Computed values

compound; system; method; remark; result
an O vacancy in amorphous In-Zn oxide (In:Zn = 5:1); mean over sites; HSE; "a learned potential made the glass; not checked against measurements"; E_m,min for one vacancy hop, q = +2 0.56 eV
oxygen vacancy (V_O) in amorphous indium gallium zinc oxide with In:Ga:Zn = 1:1:4; mean over 6 sampled sites, local environment of O: 1 In + 3 Zn; HSE; "a learned potential made the glass; not checked against measurements"; E_m,min for one vacancy hop, q = +2 0.44 eV
interstitial H in non-crystalline Ga-Zn oxide of metal ratio Ga:Zn = 1:1; site average; HSE; "a learned potential made the glass; not checked against measurements"; lowest single-step proton hopping barrier between O atoms, charge state +1 0.74 eV
interstitial H2 molecule in amorphous In-Ga-Zn oxide (In:Ga:Zn = 3:1:1); averaged over sites neighbouring voids; HSE; "a learned potential made the glass; not checked against measurements"; "lowest elementary-step barrier from H2 to a metal-bound hydrogen atom and a hydroxyl group in the 0 charge state 0.56 eV; smallest site-to-site hopping barrier of H2 (one hop, charge 0) 1.07 eV"
interstitial H in amorphous In-Ga-Zn-O with an In:Ga:Zn atomic ratio of 4:1:1; mean over 9 sites with 3 In around the hydroxyl's O; HSE; "a learned potential made the glass; not checked against measurements"; lowest single-step proton hopping barrier between O atoms, charge state +1 0.49 eV
interstitial H in amorphous InGaZnO4; mean over 5 sites with 1 In + 1 Ga around the site; HSE; "a learned potential made the glass; not checked against measurements; in r2SCAN it would probably ionise first at some sites; a larger cell would probably lower r2SCAN's barrier at most sites"; minimum barrier for a single hop converting M–H to hydroxyl, q = -1 1.17 eV
interstitial H in amorphous In-Ga-Zn oxide (In:Ga:Zn = 3:2:1); mean over 5 sites with 2 In around the site; HSE; "a learned potential made the glass; not checked against measurements; in r2SCAN it would probably ionise first at some sites; a larger cell would probably lower r2SCAN's barrier at some sites"; minimum barrier for a single hop converting M–H to hydroxyl, q = -1 0.87 eV
interstitial H in non-crystalline In-Ga oxide of metal ratio In:Ga = 1:5; site average; DD-PBE0; "a learned potential made the glass; not checked against measurements; in r2SCAN it would probably ionise first at some sites"; lowest E_m for one H jump from metal to metal, charge -1 0.83 eV
single hydrogen atom at an oxygen vacancy site in amorphous In-Ga-Zn oxide, cation ratio In:Ga:Zn = 1:3:6; site average; DD-PBE0; "a learned potential made the glass; not checked against measurements"; "minimum barrier for a single hop converting M–H to hydroxyl, q = +1 1.32 eV; lowest E_m for one H jump from metal to metal, charge +1 1.49 eV"
an O vacancy holding two H in amorphous In-Ga-Zn oxide (In:Ga:Zn = 10:1:1); mean over sites; HSE; "a learned potential made the glass; not checked against measurements; in r2SCAN it would probably ionise first at some sites"; lowest E_m for one H jump from metal to metal, charge 0 0.96 eV
interstitial H in amorphous In-Ga-Zn oxide (In:Ga:Zn = 3:1:2); mean over sites; HISS; "a learned potential made the glass; not checked against measurements"; lowest single-step proton hopping barrier between O atoms, charge state +1 0.73 eV
interstitial H in amorphous In-Ga-Zn-O with an In:Ga:Zn atomic ratio of 4:2:3; site average; DD-PBE0; "a learned potential made the glass; not checked against measurements"; lowest single-step proton hopping barrier between O atoms, charge state +1 0.68 eV
oxygen vacancy in amorphous Ga–Zn–O (Ga:Zn = 1:5); site average; HISS; "a learned potential made the glass; not checked against measurements"; E_m,min for one vacancy hop, q = +2 0.86 eV
oxygen vacancy (V_O) in amorphous indium gallium zinc oxide with In:Ga:Zn = 2:3:1; site average; r²SCAN; "a learned potential made the glass; not checked against measurements"; E_m,min for one vacancy hop, q = +2 0.65 eV
single hydrogen atom at an oxygen vacancy site in amorphous In-Ga-Zn oxide, cation ratio In:Ga:Zn = 2:1:2; site average; HSE06 (relaxed in HSE06); "a learned potential made the glass; not checked against measurements"; lowest E_m for one H jump from metal to metal, charge +1 1.74 eV
two H sitting in one O vacancy of amorphous In-Ga-Zn oxide having In:Ga:Zn = 5:1:6; site average; DD-PBE0; "a learned potential made the glass; not checked against measurements; a larger cell would probably lower r2SCAN's barrier at some sites"; "minimum activation barrier for one-step conversion of two M–H bonds to one M–H bond and one O–H bond at charge 0 1.33 eV; minimum activation barrier for one-step recombination of two metal-bound H into H2 at charge 0 1.51 eV"
oxygen vacancy (V_O) in amorphous indium gallium zinc oxide with In:Ga:Zn = 1:2:1; site average; r²SCAN; "a learned potential made the glass; not checked against measurements"; E_m,min for one vacancy hop, q = +2 0.57 eV
interstitial H in non-crystalline Ga-Zn oxide of metal ratio Ga:Zn = 5:1; average over 9 sites with 1 Ga around the site; HSE; "a learned potential made the glass; not checked against measurements"; lowest E_m for one H jump from metal to metal, charge -1 0.86 eV
O vacancy holding one H in amorphous Ga-Zn oxide (Ga:Zn = 1:2); site average; DD-PBE0; "a learned potential made the glass; not checked against measurements"; "minimum barrier for a single hop converting M–H to hydroxyl, q = +1 1.42 eV; lowest E_m for one H jump from metal to metal, charge +1 1.88 eV"
interstitial H in non-crystalline In-Ga oxide of metal ratio In:Ga = 3:1; site average; HISS; "a learned potential made the glass; not checked against measurements"; lowest single-step proton hopping barrier between O atoms, charge state +1 0.65 eV
interstitial H in amorphous In-Ga-Zn-O with an In:Ga:Zn atomic ratio of 1:4:1; average over 3 sites with 1 In around the site; HSE; "a learned potential made the glass; not checked against measurements; in r2SCAN it would probably ionise first at some sites"; lowest E_m for one H jump from metal to metal, charge -1 0.54 eV
interstitial H in non-crystalline In-Zn oxide of metal ratio In:Zn = 1:1; site average; r²SCAN; "a learned potential made the glass; not checked against measurements"; lowest single-step proton hopping barrier between O atoms, charge state +1 0.69 eV
oxygen vacancy in amorphous Ga–Zn–O (Ga:Zn = 2:1); site average; HSE06 (relaxed in HSE06); "a learned potential made the glass; not checked against measurements; in r2SCAN it would probably ionise first at most sites; a larger cell would probably lower r2SCAN's barrier at some sites"; E_m,min for one vacancy hop, q = 0 1.84 eV
an O vacancy holding two H in amorphous In-Ga oxide (In:Ga = 1:1); mean over sites; HISS; "a learned potential made the glass; not checked against measurements; a larger cell would probably lower r2SCAN's barrier at some sites"; minimum activation barrier for one-step recombination of two metal-bound H into H2 at charge 0 1.73 eV
oxygen vacancy (V_O) in a-In2O3; site average; r²SCAN; "a learned potential made the glass; not checked against measurements"; E_m,min for one vacancy hop, q = +2 0.60 eV
O vacancy holding one H in amorphous In-Ga oxide (In:Ga = 1:2); site average; HSE06 (relaxed in HSE06); "a learned potential made the glass; not checked against measurements"; "lowest E_m for one H jump from metal to metal, charge +1 1.41 eV; minimum barrier for a single hop converting M–H to hydroxyl, q = +1 1.28 eV"